Calculated properties

Ga₂CaSe₂Te₂ (Cccm) (+2.4% isotropic strain within the (001) plane) was studied in r²SCAN, where its reciprocal of the direction-averaged inverse hole effective mass equals 0.581 m0, its strain energy equals 8.188 meV per atom and its average of the two in-plane principal stresses (tension taken as positive) equals 1.823 GPa.
MgSr (Pm-3m) was studied in HSE (remark: doubtful), where its ν (Hill average) equals 0.258.
ZnGaInO₄ (R3m) (-3% isotropic strain within the (112̄0) plane) was studied in BLYP, where its strain energy equals 15.50 meV per atom and its average of the two in-plane principal stresses (tension taken as positive) equals -6.465 GPa.
Within vdW-DF2, In2Al4As3Bi3 (P3m1) is found to have a K0 of 35 GPa.
TiNi6P (P4/mmm) was studied in r²SCAN, where its near-Fermi-level density of states (DOS, window half-width ≈ 0.2 eV) equals 0.534 states/eV per atom.
Al₅GaP₅As (P3m1) (-3.6% (0001) biaxial strain, out-of-plane dimension fixed) was studied in HSE, where its mean nearest-neighbor separation equals 2.318 Å, its minimum first-shell distance around Ga equals 2.311 Å and its longest Ga bond length in the first coordination shell equals 2.406 Å.
Within PET-OMat-S (machine-learned potential), InAu₅ (P2/m) (remark: doubtful; without LO-TO splitting) is found to have a top zone-centre optical mode of 126 cm^-1.
PdMn₂Sc₃ (P4/mmm) was studied in MACE-MPA-0 (machine-learned potential), where its volume equals 17.6 A^3/atom.
ordered Hf₀.₇₅Ti₀.₂₅O₂ (P4̄m2) was studied in TPSS, where its calculated bandgap energy equals 2.44 eV.
BeZnSeTe (Ima2) was studied in r²SCAN, where its volume equals 22.7 A^3/atom.
ordered In₀.₈Al₀.₂P₀.₆Sb₀.₄ (Imm2) was studied in GGA-PBEsol (remark: doubtful: the gap is so narrow that the bands may be crossed or inverted), where its calculated bandgap energy equals 0.04 eV.
ordered Ge₀.₅Sn₀.₅Se₀.₇₅Te₀.₂₅ (P4mm) was studied in r²SCAN, where its heat of formation equals -0.23 eV/atom.
Si₄NbC₃N₂ (R3̄m) was studied in SevenNet-0 (machine-learned potential), where its K0 equals 323 GPa.
Zn₂Si₂P₃Bi (C2) was studied in M05, where its calculated smallest valence-to-conduction band gap at the same k-point equals 2.099 eV.
Within r2SCAN+SOC, Rh₅Ta (Cmmm) is found to have a near-Fermi-level density of states (DOS, window half-width ≈ 0.2 eV) of 0.749 states/eV per atom.
GaKGeO₄ (I4̄) (I4̄ configuration, 33% heteroatomic pairs) was studied in GGA-PBEsol, where its heat of formation equals -1.84 eV/atom.